Simulation summary

formula  space group  system  theory  result
stishovite (SiO$_2$)  P4$_2$/mnm, no. 136  (110) surface, slab thickness = 5.9 Å  PBEsol  mean distance to the nearest neighbour 1.703 Å; distance between the film's outermost nuclei 5.518 Å; shortest distance between two atoms 1.664 Å
GeSb2Te4  R3m  sheet, 1 layer  rVV10  mean distance to the nearest neighbour 3.014 Å; height between the outermost atoms 11.34 Å; lattice constant a 4.303 Å
MgZnO2  P4/mmm  (110) surface, 4.2 Å film  PBEsol  mean distance to the nearest neighbour 2.109 Å; distance between the film's outermost nuclei 2.250 Å; shortest distance between two atoms 2.099 Å
In$_2$CS(11$\bar{2}$0) surface  R3m, no. 160  slab thickness = 5.8 Å  PBE  mean distance to the nearest neighbour 2.264 Å; distance between the film's outermost nuclei 4.191 Å; shortest distance between two atoms 2.137 Å
Al$_3$Cu(111) surface  Pm$\bar{3}$m, no. 221  slab thickness = 6.7 Å  PBEsol  mean distance to the nearest neighbour 2.685 Å; distance between the film's outermost nuclei 4.529 Å; shortest distance between two atoms 2.641 Å
TiIrO4  Cmmm  (010) surface, 6.4 Å film  PBEsol  mean distance to the nearest neighbour 1.902 Å; distance between the film's outermost nuclei 5.885 Å; shortest distance between two atoms 1.806 Å
InScY$_2$N$_4$(11$\bar{2}$0) surface  R3m, no. 160  slab thickness = 8.4 Å  PBEsol  mean distance to the nearest neighbour 2.207 Å; distance between the film's outermost nuclei 6.770 Å; shortest distance between two atoms 2.039 Å
Hf2CN  P4/mmm  (110) surface, 4.5 Å film  PBEsol  mean distance to the nearest neighbour 2.203 Å; distance between the film's outermost nuclei 2.369 Å; shortest distance between two atoms 2.165 Å
CuP$_2$(001) surface  P2$_1$/c, no. 14  slab thickness = 13.7 Å  PBEsol  mean distance to the nearest neighbour 2.208 Å; distance between the film's outermost nuclei 12.59 Å; shortest distance between two atoms 2.167 Å
In(100) surface  I4/mmm, no. 139  slab thickness = 6.7 Å  PBEsol  mean distance to the nearest neighbour 3.196 Å; distance between the film's outermost nuclei 4.824 Å
Zn$_3$HgCdS$_5$(11$\bar{2}$0) surface  R3m, no. 160  slab thickness = 5.9 Å  PBEsol  mean distance to the nearest neighbour 2.336 Å; distance between the film's outermost nuclei 4.605 Å; shortest distance between two atoms 2.246 Å
thortveitite-type V$_2$Cd$_2$O$_7$(110) surface  -  slab thickness = 10.9 Å  PBEsol  mean distance to the nearest neighbour 1.803 Å; distance between the film's outermost nuclei 9.948 Å; shortest distance between two atoms 1.694 Å